- Ga₃AlB₂N₆ (No. 38): HSE06@PBE computed band gap 3.30 eV
- CdHgPBr (Pmm2): B3LYP computed band gap 2.03 eV
- Sc₄InB₂N₇ (No. 8): revTPSS computed band gap 0.91 eV
- NaLiGa₂Se₄ (No. 20), on the lattice of NaLiAl2Se4: HSE06@PBE computed band gap 2.85 eV
- WMoO6 (P4cc), -0.5% biaxial strain in the (001) plane: HSE06@PBE computed band gap 2.50 eV
- Ti2CdSi (Pmmm), +5.4% shear strain between [010] and [100]: r²SCAN computed band gap 0.00 eV
- FeCo₂Pt (No. 8), -0.75% uniaxial strain along [001]: PBE computed band gap 0.00 eV
- CdB₂HfO₆ (No. 148), +0.8% biaxial strain in the (0001) plane: HSE06@PBE computed band gap 5.68 eV